Simulation summary

Crystal; Symmetry; Case; Theory; Remark; Work function [eV]
Heusler alloy TiRu2Ge; -; (110) face, 6.4 Å film; GGA-PBEsol; -; 4.47
NiBi2O6; P42/mnm; (001) surface, 9.8 Å film; r²SCAN; doubtful; 5.40
PtCuAl; F-43m, no. 216; (110) face, 8.2 Å film; HSE; -; 4.43
RhBiSe; P2_13, no. 198; (001) face, 9.4 Å film; GGA-PBEsol; -; 4.63
Sr3Bi2O; Cmcm, no. 63; (110) face, 11.3 Å film; r2SCAN+D3(BJ); -; 2.13
USiSe; I4/mmm, no. 139; (100) face, 5.8 Å film; GGA-PBEsol; -; 3.76
ZrTe; -; 2D slab; GGA-PBEsol; -; 3.68
Fe2Al; I41/amd; (001) surface, 22.3 Å film; GAM; -; 4.37
YNi2Ga; -; slab cut parallel to the (11-20) plane, about 12 Å thick (on the ordered crystal's own axes), with Sn for the outermost Ga; GGA-PBEsol; -; 4.37
Ba2ZnIn; -; slab cut parallel to the (110) plane, about 14 Å thick; r²SCAN; -; 2.57
Nb2MoCo; Fm-3m; (110) surface, 4.4 Å film; GGA-PBEsol; -; 4.37
Au3GeSb; P-1; (010) surface, 6.2 Å film; vdW-DF2; -; 4.80
Mg2Pd4AuBi; R-3m, no. 166; (11-20) face, 11.3 Å film; r²SCAN; -; 4.30
Sc5RhAg4; P4/mmm, no. 123; (101) face, 13.0 Å film; HSE; -; 3.39
Sr3Al2Si2; Immm, no. 71; (010) face, 4.8 Å film; GGA-PBEsol; -; 2.48
Ca2Ni2Zn; Immm, no. 71; (100) face, 6.1 Å film; r²SCAN; -; 3.25
ZrTi2Nb6; C2/m, no. 12; (001) face, 14.0 Å film; r²SCAN; -; 4.48
O3-NaTiS2; R-3m; (11-20) surface, 6.9 Å film; GGA-PBEsol; -; 3.77
Li2TeI6; -; neutral Li-on-Te antisite in a sheet, 63-atom cell; DFT-LDA; -; 6.35
CrSi2-type NbGe2; -; (0001) face, 13.5 Å film; r2SCAN+SOC; -; 4.29
La4YSe5; I4/m, no. 87; (001) face, 9.0 Å film; r²SCAN; -; 2.20
Hf2Co2Zn; Immm, no. 71; (100) face, 8.0 Å film; mBEEF; -; 4.36
MnPt2Cu6; C2/m, no. 12; (100) face, 10.5 Å film; GGA-PBEsol; not the ground state; 4.41
CoNi2Cu; P4/mmm; (110) surface, 5.2 Å film; GGA-PBEsol; -; 4.96
Nb3Au2; I4/mmm, no. 139; (110) face, 4.8 Å film; HISS; -; 4.43
Ti2Mo5; R-3m, no. 166; (0001) face, 19.1 Å film; GGA-PBEsol; -; 4.03
YPdAl; Pnma; (001) surface, 3.8 Å film; r2SCAN+D3(BJ)-ATM; -; 2.83
LaCuZnGa2; I-4m2, no. 119; (100) face, 6.4 Å film; HSE; -; 3.66
TaRh5Ga4; P4/mmm, no. 123; (110) face, 6.2 Å film; GGA-PBEsol; -; 4.71
Sc5SeS5; P-1, no. 2; (010) face, 16.4 Å film; r2SCAN+SOC; -; 3.40
Ca2Ag; I4/mcm, no. 140; (101) face, 12.2 Å film; HSEsol+SOC; -; 2.89
HfZrMo; -; (100) film, about 8 Å thick; HSE; -; 3.24